{"formula": "trigonal SiTe2", "sg": "P-3m1, No. 164", "xc": "vdW-DF-cx", "density [g/cm^3]": 5.85, "energy relative to competing phases [meV atom⁻¹]": 44, "total density of states (TDOS) at EF [per eV per atom]": 0.55, "measured": "SiTe2 (phase not stated): density = 4.39 g/cm³"}
{"formula": "rhombohedral Y2CS", "sg": "R-3m, No. 166", "xc": "r2SCAN meta-GGA", "density [g/cm^3]": 4.83, "energy relative to competing phases [meV atom⁻¹]": -44, "cohesive energy [eV atom⁻¹]": 6.24}
{"formula": "monoclinic Hg2Tl7", "sg": "C2/m, No. 12", "xc": "r2SCAN meta-GGA", "density [g/cm^3]": 11.56, "energy relative to competing phases [meV atom⁻¹]": 6, "cohesive energy [eV atom⁻¹]": 1.72, "total density of states (TDOS) at EF [per eV per atom]": 0.48}
{"formula": "Ga2AlTe3", "sg": "C2/m", "xc": "r2SCAN meta-GGA", "density [g/cm^3]": 4.66, "energy relative to competing phases [meV atom⁻¹]": -1, "cohesive energy [eV atom⁻¹]": 3.14}
{"formula": "cubic Nb3Ni", "sg": "Pm-3n, No. 223", "xc": "r2SCAN meta-GGA", "density [g/cm^3]": 8.60, "energy relative to competing phases [meV atom⁻¹]": 59, "cohesive energy [eV atom⁻¹]": 6.05, "total density of states (TDOS) at EF [per eV per atom]": 0.95}
{"formula": "orthorhombic SrPdIn4", "sg": "Cmcm, No. 63", "xc": "r2SCAN meta-GGA", "density [g/cm^3]": 7.33, "energy relative to competing phases [meV atom⁻¹]": 2, "cohesive energy [eV atom⁻¹]": 3.14, "total density of states (TDOS) at EF [per eV per atom]": 0.35}
{"formula": "alpha-CsSb", "sg": "P2_12_12_1, No. 19", "xc": "r2SCAN meta-GGA", "density [g/cm^3]": 4.38, "energy relative to competing phases [meV atom⁻¹]": -38, "cohesive energy [eV atom⁻¹]": 2.23, "measured": "density = 4.58 g/cm³ (X-ray)"}
{"formula": "quadruple perovskite TmCu3Fe4O12", "xc": "r2SCAN meta-GGA", "density [g/cm^3]": 6.72, "energy relative to competing phases [meV atom⁻¹]": 21, "total density of states (TDOS) at EF [per eV per atom]": 0.18}